* ordered Hf$_{0.5}$Zr$_{0.5}$O$_2$ in Pc, Cr dopant on a Hf site, polar orthorhombic phase, Hf and Zr in alternate (001) planes, charge -1, spin 3/2, about C1 symmetry, nucleus: O with 1 Cr at 2.00 Å, 1 Hf at 2.03 Å and 1 Zr at 2.15 Å, 2.0 Å from the atom with the most spin: HSE06 (remark: the sign means little, as η is near 1) quadrupole coupling eQVzz/h of ¹⁷O 2.45 MHz, field-gradient asymmetry η 0.94
* CHCHCHC(a) → CCHCHC(a) + H(a) on the Pt(111) facet: harmonic transition-state theory on r²SCAN+rVV10//rev-vdW-DF2 (remark: the same calculation in rev-vdW-DF2 missed its lab check on barriers) log10 of the forward rate constant in s⁻¹ (200 °C) 10.9, log10 of the forward rate constant in s⁻¹ (300 °C) 11.3, log10 of the forward rate constant in s⁻¹ (400 °C) 11.5, log10 of the backward rate constant in s⁻¹ (300 °C, per site at unit coverages) 6.8
* gas-phase dissociation Nb(O)HEt2 → Nb(O)Et2 + H: CCSD(T)//ωB97X-D3(BJ) (remark: not checked against measurements; some of this molecule's thresholds have a large triples correction) bond dissociation energy at 0 K 3.08 eV
* interstitial Zr in amorphous MoN, relaxed from the largest voids, mean over sites: PBEsol on r²SCAN geometries (remark: the same calculation in r2SCAN missed its lab check; a learned potential made the glass; a lower path may be missing; the glass settled further at some sites; some hops don't start from their lowest state; single hops understate the barrier to diffusion) barrier of the easiest single hop 1.92 eV, solution energy at the easiest hop's saddle (against bulk Zr) -0.81 eV